Calculated properties

Formula & Case & Theory & Remark & Result \\
\hline
hydroxylated (101) surface of α-cristobalite SiO₂, 4.9 OH nm⁻², all single silanols & reaction O-H* + Mo(NMe2)4 → O-Mo(NMe2)3* + HNMe2 (first ligand exchange), 1.63 nm² cell & ωB97M-V//r²SCAN+rVV10 & not checked against measurements & E_ads of the unreacted molecule (negative = bound) -0.92 eV; energy of the separated products relative to the separated reactants, at the best site found -1.08 eV \\
Si(111), with one F on each top Si atom & etch step (*Si)2SiF2 + H2O(g) → (*Si)SiF2(OH) + *SiH (H2O breaking the Si-Si back bond; once the site has reacted with 1 F2), 1.15 nm² cell & rev-vdW-DF2//r²SCAN+rVV10 & not checked against measurements; an adsorbed atom starts beneath the surface & adsorption energy ΔE_ads of the unreacted species (more negative = more strongly bound) -0.31 eV; reaction energy from separated reactants to product at the most favorable site found -0.84 eV \\